Computed values

amorphous InGaZnO4 (cooled at 270 K/ps), Zn atom (bonded to 4 O; 2.62 Å from the defect) at interstitial H (charge +1; as a hydroxyl; nearest metals Zn at 2.6 Å, Zn at 2.6 Å, Zn at 2.7 Å, In at 2.9 Å and Ga at 3.1 Å)
functional: LAK on r2SCAN geometries
remark: such values missed their lab check; a learned potential made the glass; the sign means little, as η is near 1
zinc-67 quadrupolar coupling C_Q: -21.6 MHz